When gas-phase Ru(CO)⁺ production via e⁻ + Ru(C₂H₄)(CO) → Ru(CO)⁺ + C₂H₄ + 2e⁻ is calculated with B2GP-PLYP-D3(BJ)//ωB97X-D3(BJ) (remark: not checked against measurements; a ground state's spin is unsure), the thermochemical onset at 0 K is 9.40 eV.